Computed values

Compound, Space group, Theory, Remark, Magnetic moment [μB per atom]
W3N4, R-3m, r2SCAN+rVV10, -, 0.00
Sr2Y2(CN2)5, C2/m, r2SCAN, -, 0.00
Ca5 Ga2 H1 I1, "I4/mcm, No. 140", PBEsol, -, 0.00
Hg3Ga2Sn6I14Br2Cl8, P-1, r2SCAN, -, 0.00
Br4 Cd1 Pb1, "I41/a, No. 88", optB86b-vdW, -, 0.00
N2 Na1 Ta1, "P2/c, No. 13", r2SCAN, -, 0.00
LiB2PN4, I-42m, r2SCAN, -, 0.00
C16 Ca3 Cl2, "R-3m, No. 166", r2SCAN+rVV10, -, 0.00
cubic Laves phase LaIr2, -, revTPSS, -, 0.00
ZrNF, R-3m, r2SCAN+rVV10, -, 0.00
Hf3O, R-3c, r2SCAN, -, 0.00
LaRu3RhAs12, R-3, r2SCAN, -, 0.00
Y4AlO6(AsO4), Cc, r2SCAN0, -, 0.00
As2 Ge1 Sb2 Si1, "P3m1, No. 156", r2SCAN, -, 0.00
inverse perovskite Ti3AlN, -, r2SCAN, -, 0.00
In1 Sc1 Se3, "Cmc21, No. 36", r2SCAN+rVV10, -, 0.00
Hf3N4, Fd-3m, r2SCAN, -, 0.00
Cu1 O6 Y3, "P-1, No. 2", r2SCAN+U, -, 0.00
Ga4 S20 Sn3 Ta3, "P1, No. 1", r2SCAN, -, 0.00
Cd3 In1 Mg8 Te12, "P1, No. 1", HSEsol, -, 0.00
Ag3 Cs2 Cu3 Ge8 S24 Si6, "P2, No. 3", r2SCAN+rVV10, -, 0.00
Cu1 O42 P12 Si5, "P-1, No. 2", r2SCAN, the magnetic order is undecided, 0.02
Cd7 Hg8 O16 Pd1, "C2/m, No. 12", HSE06, -, 0.00
Hf1 Ta2, "C2/m, No. 12", r2SCAN, -, 0.00
Ca2 F6 Sr1, "P-3m1, No. 164", HSEsol, -, 0.00
Ca1 Li4 Zn1, "Cmmm, No. 65", r2SCAN, -, 0.00
Ac3 P2 Sb1, "Immm, No. 71", r2SCAN+rVV10, -, 0.00
Mg1 O2 Zn1, "Pna21, No. 33", r2SCAN+rVV10, -, 0.00
Ca3 La2 Ni7, "P-3m1, No. 164", r2SCAN+rVV10, the magnetic order is undecided, 0.01
Cu1 H1 Ni3, "Pm-3m, No. 221", r2SCAN, -, 0.23
Mo2 Nb2 O14 W1, "C2/c, No. 15", r2SCAN+rVV10, -, 0.00
Cl10 Hf1 W3, "C2/m, No. 12", r2SCAN+rVV10, -, 0.00